Computed values

[HISS] V_O with 2 added H near the a-La2O3/a-SiO2 interface, a-La2O3 side of interface 1, d = 0.5 Å (remark: one site in one model; a metastable level in HSE06; includes a wider rearrangement of the stack; the same calculation in HSE06 missed its lab check): thermodynamic transition level ε(+2/+1) relative to the valence band maximum of amorphous La2O3 = 4.78 eV